1. beta-AuTi3 in Pm-3n, W_Au, 1 in 8: DFT (PBEsol) electronic DOS in a window of about ±0.4 eV centered on the Fermi energy 1.192 states/eV per atom
2. Al16Pt7Ti6 in Fm-3m, Ni_Pt (site 1 of 2), 1 in 7: HSE06 hybrid DFT electronic DOS in a window of about ±0.4 eV centered on the Fermi energy 0.238 states/eV per atom
3. CoLaMg2Ba in P4/mmm, neutral v_Co, 30-atom cell: HSE06 hybrid DFT electronic DOS in a window of about ±0.4 eV centered on the Fermi energy 0.566 states/eV per atom
4. NbTi3Ge5Si3 in P2: HSE06 hybrid DFT electronic DOS in a window of about ±0.4 eV centered on the Fermi energy 0.228 states/eV per atom
5. Ba2SrMgO in P4/mmm, neutral O vacancy, 30-atom cell: r2SCAN meta-GGA electronic DOS in a window of about ±0.4 eV centered on the Fermi energy 0.819 states/eV per atom
6. Au3Ge in P63/mmc: r2SCAN-L electronic DOS in a window of about ±0.4 eV centered on the Fermi energy 0.317 states/eV per atom
7. TaTiBa2O6 in Fm-3m, W_Ta, 1 in 4: r2SCAN meta-GGA electronic DOS in a window of about ±0.4 eV centered on the Fermi energy 0.246 states/eV per atom
8. Ga7AuLa2 in P-4m2: HSE06 hybrid DFT electronic DOS in a window of about ±0.4 eV centered on the Fermi energy 0.225 states/eV per atom